DFT results

r2SCAN-L gives Ba2 Fe1 O6 Sb1 in Fm-3m, cubic (remark: not the ground state) a largest on-site spin moment of 3.966 μ_B.

PBEsol+DMFT gives Ag4 S3 Te1 Ti1 in Cm, monoclinic a highest long-lived on-site d-electron moment in the paramagnetic (PM) phase of 0.037 μ_B and a maximum short-time (τ = 0) d-shell moment of 1.522 μ_B.

MGGAC gives L12 PtNi3 in Pm-3m (+2% biaxial strain in the (110) plane, other dimensions held) a magnetization M of 0.74 μB/atom. When unstrained PtNi3 (Cu3Au type, Pm-3m) is measured, the saturation moment per atom is 0.415 μB (0 K, ordered state).

DFT-PBEsol gives Al2 Sc1 Si2 in P-3m1, trigonal a formation energy from the elements of -0.32 eV/atom.

LAK predicts that C6 Mn2 N6 Ru1 in P-31m, trigonal (remark: not the ground state) has a calculated electronic band gap of 3.03 eV.

LAK predicts that Br2 Cs1 In1 in R-3m, rhombohedral has an average volume per atom of 43.7 Å^3/atom.

BKS (force field) gives stishovite (SiO2) (-3% uniaxial strain along [100], other dimensions held) an energy relative to the unstrained structure of 14.64 meV per atom and a uniaxial stress (+ tensile, − compressive) of -21.00 GPa.

DFT-PBEsol predicts that Ir3 Ni1 in Pm-3m, cubic has a second-order elastic constant C44 of 203.7 GPa, a largest on-site spin moment of 0.634 μ_B, a Poisson's ratio νH in the Hill approximation of 0.282, a speed of sound (longitudinal, polycrystalline) of 5.354 km s⁻¹, a transverse acoustic velocity vT in polycrystalline form of 2.948 km s⁻¹ and a θD^el of 412.6 K.

SevenNet-l3i5 (machine-learned potential) gives Ge1 La1 in P2_1/m, monoclinic a frequency of the highest optical mode at Γ in the computed cell of 148.1 cm-1.

hybrid DFT (HSE06) predicts that MgZnZrTiN4 in P2/m has a density of 5.616 g cm⁻³, a mean nearest-neighbour distance of 2.140 Å, an a-axis length of 5.309 Å, a unit cell dimension b of 3.118 Å, a lattice constant c of 5.392 Å and a β (conventional cell) of 109.4 degrees.

MACE-MPA-0 (machine-learned potential) gives C1 Cd1 Y3 in Pm-3m, cubic a bulk modulus K of 72 GPa.

revM11 gives Cd2 In1 O8 Sc3 in R-3m, rhombohedral (-3.6% biaxial strain in the (0001) plane) a calculated direct gap Eg,dir of 9.762 eV.

hybrid DFT (HSE06) predicts that Ga1 Lu1 O3 in Imma, orthorhombic has an average volume per atom of 10.9 Å^3/atom.

rVV10 predicts that Ba2 Cl2 Si1 Sr1 in Immm, orthorhombic has a bulk modulus K of 25 GPa.

hybrid DFT (HSE06) gives Mg4 Rb1 Sb3 in P4/mmm, tetragonal (at 2 GPa) an a-axis length of 4.626 Å, a lattice constant c of 10.89 Å, a density of 3.905 g cm⁻³ and a mean nearest-neighbour distance of 2.943 Å.

DFT (r2SCAN) predicts that Ga1 Pd5 Y1 in P4/mmm, tetragonal (on the lattice of YPd5Si) has a DOS within ~0.2 eV of EF of 0.321 states/eV per atom.

DFT-PBEsol gives Na3TaSe4 in I-42m (at 3 GPa) a lowest zone-center optical phonon frequency (negative if imaginary) of -29.60 cm-1, a mean electronic dielectric constant ε∞ of 4.201, a mean long-wavelength refractive index of 2.050 and a birefringence (ne − no) of -0.021.

PET-MAD-S 1.6 (machine-learned potential) predicts that Pb3 S1 Se2 in P-3m1, trigonal has a lowest zone-center optical phonon frequency (negative if imaginary) of 39.78 cm-1.

GLLB-SC predicts that B3 BeSe has a calculated direct gap Eg,dir of 5.944 eV. Experiment gives it a smallest direct gap of 5.5 eV (zincblende, direct gap at zone centre).

hybrid DFT (HSE06) predicts that LaYMo2B2N2 in P4mm has a DOS within ~0.2 eV of EF of 0.160 states/eV per atom.

DFT-PBEsol predicts that Al2 Ba2 Ga2 S3 Se5 in P1, triclinic has a formation energy from the elements of -1.25 eV/atom.

hybrid DFT (HSE06) gives Be4 S1 Se4 Zn1 in I-4m2, tetragonal a lowest zone-center optical phonon frequency (negative if imaginary) of 72.23 cm-1.

r2SCAN+D3(BJ) gives Br6 Mo1 in P-31m, trigonal (at 1.5 GPa) an average volume per atom of 26.9 Å^3/atom.

WC gives Al1 B1 In1 P3 in Cm, monoclinic a formation energy from the elements of -0.24 eV/atom.

DFT (r2SCAN) gives Au1 Pt1 Ru1 V1 in Pmmm, orthorhombic (-3% biaxial strain in the (100) plane) (remark: doubtful) an a-axis length of 3.945 Å, a unit cell dimension b of 3.753 Å, a lattice constant c of 3.925 Å, a density of 15.54 g cm⁻³, a mean nearest-neighbour distance of 2.715 Å and a shortest bond length from V to its first coordination sphere of 2.715 Å.

DFT (r2SCAN) predicts that alpha-HgS has a Voigt–Reuss–Hill shear modulus of 11.23 GPa, a Young's modulus (Voigt–Reuss–Hill average) of 27.78 GPa, a second-order elastic constant C11 of 29.25 GPa, a second-order elastic constant C12 of 7.59 GPa, a second-order elastic constant C13 of 11.67 GPa and a second-order elastic constant C33 of 42.13 GPa. When it is measured, the C11 is 35 GPa (α (cinnabar)), the C12 is 7.02 GPa (cinnabar, single crystal), the C13 is 8.66 GPa (cinnabar, single crystal) and the C33 is 48.6 GPa (α (cinnabar)).

rVV10 predicts that Mg2ClI3 in Pm has an average volume per atom of 32.1 Å^3/atom.

optB88-vdW predicts that 1T-SnSe2 in P-3m1, trigonal (+4.5% shear strain between [11-20] and [1-100]) has a lowest zone-center optical phonon frequency (negative if imaginary) of 115.4 cm-1.

DFT-PBEsol gives Ge2 Hf2 Nb1 Ta1 in Immm, orthorhombic a formation energy from the elements of -0.65 eV/atom.

DFT (r2SCAN) gives CdAlNO in Pmc21 a harmonic average of the effective mass of holes over crystal directions of 1.070 m₀.

GW (G0W0@PBE) predicts that PbTi2O5 in Pmmn (at 6 GPa) has a calculated electronic band gap of 3.70 eV.

DFT-PBEsol gives Co2 Fe3 Mn1 in Cmmm, orthorhombic (remark: doubtful) a speed of sound (longitudinal, polycrystalline) of 6.592 km s⁻¹, a transverse acoustic velocity vT in polycrystalline form of 3.998 km s⁻¹ and a θD^el of 603.9 K.